Computed values

- bare Cu2O(111) surface, surface Cu atom (bonded to O, and to 2 C of the adsorbate; 0.4 Å below the adsorbate-free surface's top heavy atom) beside intact adsorbed Ru(EtCp)2, coverage 0.81 per nm²: r²SCAN+rVV10 (remark: another termination may be more stable; the surface is metastable, as it has a lower form) Cu–O bond length 1.88 Å, d_min(Cu_surf–C_ads) 2.11 Å, maximum bond length r_max(Cu–C_ads) 2.12 Å